DFT results

DFT (PBEsol) gives the ledge along [-12-10] characteristic of vicinal planes tilted towards (0001) from the (10-11) face of cobalt (#194) (one-layer step derived from non-reconstructed vicinal (30-34), 14.5 Å terraces capped by a narrowly spaced plane pair, second most energetically favorable edge termination at the PBEsol level, its lowest-coordination site being Co with 7 nearest neighbors) an E_step(unrelaxed) − E_step(relaxed) per step period of 68 meV, a number of extra broken bonds per step period relative to the terraces (2.92 Å cutoff) of 1.44, a period along the step edge of 2.45 Å and a height difference between adjacent terraces of 1.87 Å.